Calculations on the (100) surface of Ca2BiF [P4/nmm] (11.6 Å film) with HSE06 yield a calculated smallest direct gap of 1.168 eV.
Calculations on a (10-10) film of La6GaSb2 (about 15 Å thick (on the ordered crystal's own axes), with Y for the outermost La) with PBEsol yield a mean distance to the nearest neighbour of 3.127 Å, a height between the outermost atoms of 12.44 Å and a distance from a replaced site to the nearest atom of the rest of the film of 3.034 Å.